* H added to a regular Ge-Ge bond near the nitridated GeO₂/Ge(001) interface, 1.1 Å into the Ge from interface 2: HISS (remark: one site in one model; a metastable level in HSE06; the passivant doesn't stay bonded at the defect; the defect moves or rebonds away from this site; its depth differs with its charge; the same calculation in HSE06 missed its lab check) thermodynamic charge-state transition energy (0/-1) from the top of the germanium valence band 0.63 eV
* a Ge vacancy near the interface of HfO2 on Ge(001), 3.2 Å into the Ge from interface 1, the upper (001) face of Ge against HfO2, at a site bonded to 4 Ge: HISS (remark: one site in one model; includes a wider rearrangement of the stack; an unsure charge correction; the same calculation in HSE06 missed its lab check) thermodynamic charge-state transition energy (+4/+3) from the top of the germanium valence band 0.01 eV, thermodynamic charge-state transition energy (+3/+2) from the top of the germanium valence band 0.22 eV, thermodynamic charge-state transition energy (+2/+1) from the top of the germanium valence band 0.71 eV